First-principles data

Calculations on monoclinic HfZr3Se8 (C2/m, No. 12) (under uniaxial strain of +1.2% in the [100] direction) with PET-OMat-S (machine-learned potential) yield a volume of 27 Å³ per atom. Calculations on IrNiSi2 (Pm) with r2SCAN meta-GGA yield a near-Fermi-level density of states (DOS, window half-width ≈ 0.4 eV) of 0.259 states/eV per atom. With DFT (PBE), we obtain for orthorhombic In3Ga2PAs4 (Imm2, No. 44) ([001], [010] shear strain component = +4.5%) an average nearest-neighbor distance ⟨dNN⟩ of 2.551 Å, a shortest P–X distance (X in the first shell) of 2.462 Å and a maximum distance from P to its first-shell neighbors of 2.609 Å. With PBE0@PBE, we obtain for hexagonal Ba3GaPO7 (P63mc, No. 186) a computed energy band gap of 5.7 eV. With AM05, we obtain for tetragonal GeSi5 (I-4m2, No. 119) (remark: without LO-TO splitting) a highest phonon wavenumber at q = 0 (without LO–TO splitting) of 504 1/cm. With SCAN, we obtain for InSe (R3m) (-0.75% biaxial strain in the (0001) plane) a computed smallest valence-to-conduction band gap at the same k-point of 0.734 eV. In the lab, unstrained InSe (rhombohedral, R3m) shows a smallest direct gap of 1.35 eV. With PET-OMat-S (machine-learned potential), we obtain for cubic Ir3HgN (Pm-3m, No. 221) a volume of 14 Å³ per atom. Calculations on trigonal TiSnS4 (P-3m1, No. 164) with r2SCAN+rVV10 (remark: without LO-TO splitting) yield a highest phonon wavenumber at q = 0 (without LO–TO splitting) of 379 1/cm. Calculations on Ag2SrSnS4 (C2/m) with r2SCAN meta-GGA yield an average distance from the Sr site to its 6 nearest neighbors of 2.941 Å. With PET-OMat-S (machine-learned potential), we obtain for RuNiAl2 (P4/mmm) (+1.2% uniaxial strain along [001]) a volume of 13 Å³ per atom. Calculations on rhombohedral PdNi (R-3m, No. 166) with DFT (PBEsol) yield a volume of 13 Å³ per atom. Calculations on a nanosheet of molybdenum(IV) selenide with DFT-LDA yield an E_vac − E_VBM of 5.6 eV.